Simulation summary

monoclinic gallium sesquioxide, zinc-germanium pair (Zn_Ga–Ge_Ga), charge-state-specific ground-state geometry / HSE (remark: the pair may not be bound; the supercell may bias an open shell's anisotropy; not checked against measurements) / slope of the formation energy with tensile biaxial strain in the (001) plane (charge +2, Fermi level at the valence band top): -122 meV/% / slope of the formation energy with tensile strain under uniaxial stress along [100] (charge +2, Fermi level at the valence band top): -43 meV/%